compound  symmetry  functional  result
Zr6VSb2 (zirconium vanadium antimonide)  P-62m  r²SCAN with spin–orbit coupling  orbital moments (spins along b, V) -0.033 μB
NiPd2 intermetallic  C2/m  r²SCAN with spin–orbit coupling  orbital moments (spins along [0.34 0 1], Ni) 0.068 μB
LaMn2Si (lanthanum manganese silicide)  R3m  r²SCAN with spin–orbit coupling  orbital moments (spins along c, La) -0.008 μB; orbital moments (spins along a, La) -0.002 μB
FeCo5Ni2  I4/mmm  r²SCAN with spin–orbit coupling  orbital moments (spins along c, Fe) 0.051 μB; orbital moments (spins along a, Fe) 0.056 μB
SrCrN2 (strontium chromium nitride)  P2_1/c  r²SCAN with spin–orbit coupling  orbital moments (spins along [1 0 −0.84], Cr) -0.018 μB; orbital moments (spins along [0.86 0 1], Cr) -0.014 μB
CoRu4Ga5 intermetallic  P4/mmm  r²SCAN with spin–orbit coupling  orbital moments (spins along a, Co) 0.048 μB
V2IrGa  Immm  r²SCAN with spin–orbit coupling  orbital moments (spins along b, Ir) 0.043 μB
PdRuCl6 (palladium ruthenium chloride)  C2/m  r²SCAN with spin–orbit coupling  orbital moments (spins along [−0.02 −0.01 1], Ru) 0.069 μB; orbital moments (spins along [0 1 0.01], Pd) 0.004 μB; orbital moments (spins along [0 1 0.01], Ru) 0.058 μB
Na4Bi3MnS8  R-3m  r²SCAN with spin–orbit coupling  orbital moments (spins along c, Mn) 0.004 μB; orbital moments (spins along a, Mn) 0.004 μB
WMnB (tungsten manganese boride)  Pnma  r²SCAN with spin–orbit coupling  orbital moments (spins along b, W) -0.002 μB; orbital moments (spins along b, B) -0.003 μB; orbital moments (spins along c, B) -0.003 μB
PtRuO4 (platinum ruthenium oxide)  I4_1md  r²SCAN with spin–orbit coupling  orbital moments (spins along c, Pt) 0.008 μB; orbital moments (spins along c, Ru) 0.058 μB; orbital moments (spins along a, Pt) 0.001 μB; orbital moments (spins along a, Ru) 0.032 μB
CrTi2Se6  C2/m  r²SCAN with spin–orbit coupling  orbital moments (spins along b, Cr) 0.005 μB; orbital moments (spins along [0.20 0 1], Cr) 0.007 μB
Mn2FeGa intermetallic  Fm-3m  r²SCAN with spin–orbit coupling  orbital moments (spins along c, Mn) 0.015 μB; orbital moments (spins along c, Fe) 0.039 μB; orbital moments (spins along a, Mn) 0.009 μB; orbital moments (spins along a, Fe) 0.043 μB
FePtAl2 intermetallic  P4/mmm  r²SCAN with spin–orbit coupling  orbital moments (spins along c, Fe) 0.062 μB; orbital moments (spins along a, Fe) 0.049 μB
Mn3Ge (manganese germanide)  Pm-3n  r²SCAN with spin–orbit coupling  orbital moments (spins along [111], Mn) 0.011 μB; orbital moments (spins along [2 −1 −1], Mn) 0.009 μB
Nb3Fe8Al  P3m1  r²SCAN with spin–orbit coupling  orbital moments (spins along c, Al) -0.003 μB; orbital moments (spins along a, Al) -0.003 μB